First-principles data

Formula, Symmetry, Case, Theory, Remark, Result
Br2 Cl1 Rb3, #164, 0.5 GPa, DFT (r2SCAN), -, ε_s 4.6
C1 In2 O1, #122, -, SOGGA, -, electronic density of states near the Fermi level (within about 0.2 eV) 0.119 states/eV per atom
tin aluminum selenide SnAlSe, #129, -, DFT (r2SCAN), doubtful: it relaxed to a cell whose proportions differ from the given one's by over 8%, V/N 24.5 Å³ per atom
Br1 K2 Na1 O1, #123, -, GAM, doubtful, hole effective mass (harmonic mean over directions) 1.433 m₀